DFT results

Crystal	Symmetry	System	Method	DOS near EF (about ±0.4 eV) [states/eV per atom]
LaCoGeN	P4/nmm, #129	neutral Co-site vacancy, 32-atom cell	r²SCAN+rVV10	0.468